DFT results

Na2H6PtO6 (P-3), Sr substituting for Na, 16.7% Sr by HSE06+D3(BJ) => calculated largest eigenvalue gap in the neighborhood of the Fermi level 3.377 eV, calculated electronic gap between occupied and empty levels 0.000 eV, cell spin magnetic moment 1 Bohr magnetons, largest local magnetic moment (spin contribution) 0.214 Bohr magnetons
intermetallic La8Ir3(0001) (R-3, no. 148), d_slab = 12.2 Å by PBEsol => D(E) averaged from about 0.2 eV below to about 0.2 eV above EF 1.331 states/eV per atom
intermetallic WNiIrCo (Ama2, no. 40) by MACE-MPA-0 (machine-learned potential) => atomic volume 12.9 Å³/atom
Sc5AsSe4 (Immm, no. 71) by r²SCAN => D(E) averaged from about 0.4 eV below to about 0.4 eV above EF 0.552 states/eV per atom